First-principles data

- GaGeS (space group R-3m): HSE06+SOC thermopower S (undoped, a direction, 300 K) 63 μV K⁻¹, c-axis Seebeck coefficient αc (undoped, T = 300 K) -1226 μV K⁻¹
- In2SiTe6 (space group C2/c): r2SCAN+SOC (remark: The undoped crystal's own electrons and holes change the coefficient by 10 μV/K or more up to 10¹⁹ per cm³ at 900 K, and the second set's often at heavier doping and lower temperature too. Those values, of which some even have their sign reversed, hang on the gap, and on giving electrons and holes the same relaxation time. r2SCAN usually makes a gap too narrow. HSE06 gives these bands a gap of 1.22 eV) thermopower S at 600 K (undoped, direction of second-highest electrical conductivity) 39 μV K⁻¹
- CsGeTaS5 (space group P-1): HSE06+SOC thermopower S at 900 K (undoped, direction of second-highest electrical conductivity) 320 μV K⁻¹
- Nb2SrO4 (space group Pbcm): r2SCAN+SOC thermopower S (undoped, a direction, 600 K) 321 μV K⁻¹, c-axis Seebeck coefficient αc (undoped, T = 600 K) 185 μV K⁻¹
- gamma-germanium selenide: r2SCAN+SOC (remark: The undoped crystal's own electrons and holes change the coefficient by 10 μV/K or more up to 10¹⁹ per cm³ at 300 K, up to 10²⁰ at 600 K and up to 10²⁰ at 900 K, and the second set's often at heavier doping and lower temperature too. Those values, of which some even have their sign reversed, hang on the gap, and on giving electrons and holes the same relaxation time. r2SCAN usually makes a gap too narrow. HSE06 gives these bands a gap of 0.21 eV) c-axis Seebeck coefficient αc (undoped, T = 600 K) 4 μV K⁻¹, c-axis Seebeck coefficient αc (undoped, T = 900 K) 9 μV K⁻¹
- CuAuSe4 (space group P21/m): HSE06+SOC zero-doping Seebeck coefficient at 900 K in the third most conductive principal direction 34 μV K⁻¹
- Sn5Se7 (space group C2/m): r2SCAN+SOC (remark: The undoped crystal's own electrons and holes change the coefficient by 10 μV/K or more up to 10²⁰ per cm³ at 300 K, up to 10²¹ at 600 K and up to 10²¹ at 900 K, and the second set's often at heavier doping and lower temperature too. Those values, of which some even have their sign reversed, hang on the overlap, and on giving electrons and holes the same relaxation time. r2SCAN can close a real gap. HSE06 gives these bands no gap) intrinsic thermopower at 900 K 3 μV K⁻¹
- Ba2GeP2 (space group P2_1/c): r2SCAN+SOC (remark: The undoped crystal's own electrons and holes change the coefficient by 10 μV/K or more up to 10¹⁸ per cm³ at 600 K and up to 10¹⁹ at 900 K, and the second set's often at heavier doping and lower temperature too. Those values, of which some even have their sign reversed, hang on the gap, and on giving electrons and holes the same relaxation time. r2SCAN usually makes a gap too narrow. HSE06 gives these bands a gap of 0.94 eV) thermoelectric power of the undoped crystal along its lowest-resistivity direction at 300 K -767 μV K⁻¹, thermopower S at 300 K (undoped, direction of second-highest electrical conductivity) -925 μV K⁻¹
- NaAsS2 (space group P2_1/c): HSE06+SOC intrinsic thermopower at 900 K -821 μV K⁻¹
- CaSrSi (space group Pnma): r2SCAN+SOC (remark: The undoped crystal's own electrons and holes change the coefficient by 10 μV/K or more up to 10¹⁸ per cm³ at 600 K and up to 10¹⁹ at 900 K, and the second set's often at heavier doping and lower temperature too. Those values, of which some even have their sign reversed, hang on the gap, and on giving electrons and holes the same relaxation time. r2SCAN usually makes a gap too narrow) thermopower S (undoped, a direction, 900 K) -8 μV K⁻¹
- SrBaTe4 (space group P4/nbm): r2SCAN+SOC (remark: The undoped crystal's own electrons and holes change the coefficient by 10 μV/K or more up to 10¹⁸ per cm³ at 600 K and up to 10¹⁹ at 900 K, and the second set's often at heavier doping and lower temperature too. Those values hang on the gap, and on giving electrons and holes the same relaxation time. r2SCAN usually makes a gap too narrow. HSE06 gives these bands a gap of 0.94 eV) thermopower S (undoped, a direction, 300 K) -21 μV K⁻¹
- Cd5Te4Se (space group P3m1): r2SCAN+SOC (remark: The undoped crystal's own electrons and holes change the coefficient by 10 μV/K or more up to 10¹⁹ per cm³ at 900 K, and the second set's often at heavier doping and lower temperature too. Those values hang on the gap, and on giving electrons and holes the same relaxation time. r2SCAN usually makes a gap too narrow. HSE06 gives these bands a gap of 0.89 eV) c-axis Seebeck coefficient αc (undoped, T = 300 K) -1027 μV K⁻¹, c-axis Seebeck coefficient αc (undoped, T = 600 K) -512 μV K⁻¹, c-axis Seebeck coefficient αc (undoped, T = 900 K) -309 μV K⁻¹
- HfGeTe (space group P4/nmm): r2SCAN+SOC (remark: The undoped crystal's own electrons and holes change the coefficient by 10 μV/K or more up to 10²¹ per cm³ at 300 K, up to 10²¹ at 600 K and up to 10²¹ at 900 K, and the second set's often at heavier doping and lower temperature too. Those values, of which some even have their sign reversed, hang on the overlap, and on giving electrons and holes the same relaxation time. r2SCAN can close a real gap. HSE06 gives these bands no gap) thermopower S (undoped, a direction, 300 K) 1 μV K⁻¹, thermopower S (undoped, a direction, 600 K) 1 μV K⁻¹, thermopower S (undoped, a direction, 900 K) 5 μV K⁻¹, c-axis Seebeck coefficient αc (undoped, T = 300 K) -9 μV K⁻¹, c-axis Seebeck coefficient αc (undoped, T = 600 K) -16 μV K⁻¹, c-axis Seebeck coefficient αc (undoped, T = 900 K) -19 μV K⁻¹
- La3Si3Cl2 (space group C2/m): r2SCAN+SOC (remark: The undoped crystal's own electrons and holes change the coefficient by 10 μV/K or more up to 10²¹ per cm³ at 300 K, up to 10²¹ at 600 K and up to 10²¹ at 900 K, and the second set's often at heavier doping and lower temperature too. Those values, of which some even have their sign reversed, hang on the overlap, and on giving electrons and holes the same relaxation time. r2SCAN can close a real gap. HSE06 gives these bands no gap) thermopower S at 600 K (undoped, direction of second-highest electrical conductivity) 19 μV K⁻¹, thermopower S at 900 K (undoped, direction of second-highest electrical conductivity) -8 μV K⁻¹
- wurtzite GeSi (space group P6_3mc): r2SCAN+SOC (remark: The undoped crystal's own electrons and holes change the coefficient by 10 μV/K or more up to 10¹⁸ per cm³ at 600 K and up to 10¹⁹ at 900 K, and the second set's often at heavier doping and lower temperature too. Those values, of which some even have their sign reversed, hang on the gap, and on giving electrons and holes the same relaxation time. r2SCAN usually makes a gap too narrow. HSE06 gives these bands a gap of 0.91 eV) intrinsic thermopower at 300 K -246 μV K⁻¹
- orthorhombic bismuth selenide: r2SCAN+SOC (remark: The undoped crystal's own electrons and holes change the coefficient by 10 μV/K or more up to 10¹⁸ per cm³ at 600 K and up to 10¹⁹ at 900 K, and the second set's often at heavier doping and lower temperature too. Those values, of which some even have their sign reversed, hang on the gap, and on giving electrons and holes the same relaxation time. r2SCAN usually makes a gap too narrow. HSE06 gives these bands a gap of 0.99 eV) c-axis Seebeck coefficient αc (undoped, T = 900 K) -124 μV K⁻¹
- PtPd2MgO6 (space group Cmmm): HSE06+SOC thermopower S (undoped, a direction, 300 K) -422 μV K⁻¹, thermopower S (undoped, a direction, 600 K) -382 μV K⁻¹, thermopower S (undoped, a direction, 900 K) -364 μV K⁻¹, Seebeck coefficient Sb of the undoped material at 300 K -502 μV K⁻¹, Seebeck coefficient Sb of the undoped material at 600 K -361 μV K⁻¹, Seebeck coefficient Sb of the undoped material at 900 K -356 μV K⁻¹
- TiSe5 (space group Cmcm): r2SCAN+SOC (remark: The undoped crystal's own electrons and holes change the coefficient by 10 μV/K or more up to 10¹⁹ per cm³ at 300 K, up to 10¹⁹ at 600 K and up to 10²⁰ at 900 K, and the second set's often at heavier doping and lower temperature too. Those values, of which some even have their sign reversed, hang on the gap, and on giving electrons and holes the same relaxation time. r2SCAN usually makes a gap too narrow) Seebeck coefficient Sb of the undoped material at 300 K 52 μV K⁻¹
- InAuS2 (space group P6_3/mmc): HSE06+SOC intrinsic thermopower at 900 K -442 μV K⁻¹
- Bi3SbSe6 (space group P2_1/m): r2SCAN+SOC (remark: The undoped crystal's own electrons and holes change the coefficient by 10 μV/K or more up to 10¹⁸ per cm³ at 600 K and up to 10¹⁹ at 900 K, and the second set's often at heavier doping and lower temperature too. Those values, of which some even have their sign reversed, hang on the gap, and on giving electrons and holes the same relaxation time. r2SCAN usually makes a gap too narrow. HSE06 gives these bands a gap of 0.86 eV) intrinsic thermopower at 300 K -617 μV K⁻¹
- PdLaAs (space group P6_3/mmc): r2SCAN+SOC (remark: The undoped crystal's own electrons and holes change the coefficient by 10 μV/K or more up to 10²⁰ per cm³ at 300 K, up to 10²⁰ at 600 K and up to 10²⁰ at 900 K, and the second set's often at heavier doping and lower temperature too. Those values, of which some even have their sign reversed, hang on the overlap, and on giving electrons and holes the same relaxation time. r2SCAN can close a real gap. HSE06 gives these bands no gap) intrinsic thermopower at 900 K 7 μV K⁻¹
- FeAs4 (space group C2/m): HSE06+SOC zero-doping Seebeck coefficient at 300 K in the third most conductive principal direction -155 μV K⁻¹, zero-doping Seebeck coefficient at 600 K in the third most conductive principal direction 280 μV K⁻¹, zero-doping Seebeck coefficient at 900 K in the third most conductive principal direction 230 μV K⁻¹
- La2AuP2O (space group C2/m): HSE06+SOC zero-doping Seebeck coefficient at 300 K in the third most conductive principal direction -225 μV K⁻¹
- CsPbBr3 (space group P4/mbm): HSE06+SOC thermopower S (undoped, a direction, 600 K) 87 μV K⁻¹, c-axis Seebeck coefficient αc (undoped, T = 600 K) -118 μV K⁻¹